Fe2AsSb (Amm2), +3% biaxial strain parallel to (001) / PBEsol / calculated energy gap: 0.00 eV
cadmium aluminum sulfide (CdAl2S4) (I-4), under an applied pressure of 4 GPa / PBE+D3(BJ) / calculated energy gap: 3.18 eV [experiment: CdAl2S4 (tetragonal, I-4) at ambient pressure: band gap = 4.2 eV (approximate)]
hafnium zirconium selenide HfZrSe4, 2D slab, uniaxial strain of +3% parallel to the shortest primitive vector, no Poisson relaxation / rVV10 / calculated energy gap: 0.43 eV
barium strontium zirconium oxide BaSrZr2O6 (Pmm2), -3% axial strain in the [100] direction / PW91 / calculated energy gap: 3.41 eV
CdGeBr6 (R3) / PBE0@PBE / calculated energy gap: 3.02 eV
barium tin titanium oxide Ba2SnTiO6 (P4/mmm), under biaxial strain of +4.5% in the (001) plane, other dimensions fixed / PBE (remark: doubtful) / calculated energy gap: 1.31 eV
potassium zinc sulfide K6ZnS4 (P6_3mc), at the lattice parameters of K6ZnSe4 / PBE / calculated energy gap: 1.78 eV
lithium lanthanum titanium oxide LiLaTi2O6 (I-42m), under an applied pressure of 9 GPa / PBEsol / calculated energy gap: 2.25 eV
Ge2SiC (P-4m2), -2% biaxial strain parallel to (001) / PBEsol / calculated energy gap: 0.00 eV
tungsten molybdenum oxide WMoO6 (P4/nmm), under an applied pressure of 5 GPa / r2SCAN / calculated energy gap: 0.49 eV
h-boron nitride (P6_3/mmc), +0.8% axial strain in the [11-20] direction / GW (G0W0@PBE) / calculated energy gap: 5.04 eV [experiment: unstrained BN (hexagonal (α-BN), P63/mmc): band gap = 6.0 eV (approximate)]
zirconium tantalum niobium nitride Zr2TaNbN4 (P-6m2), under biaxial strain of +1.5% in the (11-20) plane, other dimensions fixed / PBEsol / calculated energy gap: 0.00 eV
mercury zinc selenide HgZnSe2 (P-4m2) / r²SCAN+D3(BJ) / calculated energy gap: 0.39 eV
vanadium(IV) selenide (VSe2), 2D slab / PBEsol (remark: doubtful: the gap is so narrow that the bands may be crossed or inverted) / calculated energy gap: 0.04 eV
WSeTe, 2D slab, uniaxially strained by +0.75% along a shortest lattice vector / LDA / calculated energy gap: 1.50 eV
thallium arsenic selenide (Tl3AsSe3) (R3m) / HSE06@PBE / calculated energy gap: 1.43 eV [experiment: band gap = 1.3 eV]
PtNiCu6 (P4/mmm), +4.5% biaxial strain in the (001) plane / rSCAN / calculated energy gap: 0.00 eV
matlockite-type calcium hydride bromide, under biaxial strain of +2% in the (001) plane, other dimensions fixed / PBE+D3(BJ) / calculated energy gap: 3.85 eV
InAl3As4 (Amm2) / GW (G0W0@PBE) / calculated energy gap: 1.75 eV
strontium hafnium ruthenium oxide Sr2HfRuO6 (I4/m), +2% biaxial strain parallel to (100) / PBEsol / calculated energy gap: 0.00 eV
manganese gallium lead oxide MnGa2PbO6 (P-6m2) / PBE / calculated energy gap: 0.00 eV
alpha-LiH2N (I-4) / PBEsol / calculated energy gap: 3.29 eV
In2AlPAs2 (Imm2) / TASK / calculated energy gap: 1.77 eV
Bi2Al4O9 (Pbam), -1% biaxial strain in the (001) plane / PBE / calculated energy gap: 2.48 eV
CaH2GeO4 (I-42d) / HSE06@PBE / calculated energy gap: 6.20 eV
MgCdSSe (Pmm2), +1% axial strain in the [010] direction / HSE06@PBE / calculated energy gap: 2.54 eV
NbCd (Pmma), +1% biaxial strain in the (001) plane / r2SCAN / calculated energy gap: 0.00 eV
palladium cobalt germanide PdCoGe4 (R-3m), under an applied pressure of 10 GPa / r2SCAN / calculated energy gap: 0.00 eV
ZrSi2CGe2 (P3m1) / PW91 / calculated energy gap: 0.00 eV
Hf-Co-Al compound HfCo4Al8 (I4/mmm), +3% biaxial strain parallel to (110) / LDA / calculated energy gap: 0.00 eV
beta-quartz silicon(IV) oxide, -1% axial strain in the [11-20] direction / PBE0@PBE / calculated energy gap: 8.14 eV [experiment: unstrained SiO2 (amorphous, fused silica): band gap = 9.0 eV (298 K)]
BaHg2Si2Se7 (Pc) / HSE06@PBE / calculated energy gap: 1.85 eV